Calculations on V4Nb (space group R-3m) with PBEsol yield a calculated energy band gap of 0.00 eV.
Calculations on Mg₂CdO₃ (space group I4/mmm) with r2SCAN yield a formation energy from the elements of -2.32 eV atom⁻¹.
With HISS, we obtain for Cd2HgMg2S5 (space group R3m) an electron band mass of 0.21 m_e.
Calculations on CdMg₇S₅Se₃ (space group P3m1) with PET-OMat-S (machine-learned potential) yield a bulk modulus B_0 of 50 GPa.
Calculations on AgTlTe (space group Pnma) (+1.6% biaxial strain in the (001) plane, other dimensions held) with r²SCAN+rVV10 yield an energy relative to the unstrained structure of 3.969 meV atom⁻¹ and a mean biaxial stress (tension positive) of 1.372 GPa.
With PBE0, we obtain for CsRb2NaF4 (space group Imm2) a frequency of the lowest Γ-point optical mode (negative values denote imaginary frequencies) of 11.90 cm-1.
With r2SCAN, we obtain for Li₄OBr₂ (space group I4/mmm) (+0.75% uniaxial strain along [110]) (remark: without LO-TO splitting) an ω_max(Γ) of 527 cm-1.
With LDA, we obtain for Cd₂HgZnTe₄ (space group Amm2) an electron band mass of 0.03 m_e.
With PBEsol, we obtain for YRu₂AsSi (space group I4mm) a bulk modulus B_0 of 164 GPa.
Calculations on Ca₃Ga₂P₄ (space group C2/c) with LDA yield a mean atomic volume of 21.2 Å^3/atom.
Calculations on SrBi₂O₆ (space group P-31m) (at 6 GPa) with HSE06 yield a calculated energy band gap of 2.92 eV. In the lab, SrBi2O6 (P-31m) at ambient pressure shows an optical gap of 2.0 eV (diffuse reflectance).
Calculations on CsRbAgSb (space group Ama2) (+1.5% biaxial strain in the (001) plane) with TASK yield a calculated energy band gap of 2.23 eV.
With Stillinger-Weber (force field), we obtain for ordered HgS₀.₄Se₀.₆ (space group I-4m2) a second-order elastic constant C44 of 25.10 GPa, a Poisson's ratio (Voigt–Reuss–Hill average) of 0.340, a polycrystalline longitudinal sound velocity of 3.255 km/s, a transverse elastic wave velocity in the polycrystal of 1.604 km/s and a θ_D^el of 179.0 K.
With HSE06, we obtain for AcCuF6 (space group C2/m) (at 10 GPa) a highest zone-center phonon frequency of the computed cell of 640.7 cm-1 and a maximum site-projected spin moment of 1.315 μ_B.
With r²SCAN-L, we obtain for LaPdSi (space group P-6m2) (-1.2% uniaxial strain along [1-100]) an electronic DOS in a window of about ±0.2 eV centered on the Fermi energy of 0.751 states/eV per atom, an avg. Fermi velocity v_F of 3.755 10⁵ m/s, an energy relative to the unstrained structure of 0.419 meV atom⁻¹ and a σ_uniaxial (tensile > 0) of -1.075 GPa.
With PBEsol, we obtain for CdHgZn₂Te₄ (space group P-4m2) an electron band mass of 0.04 m_e.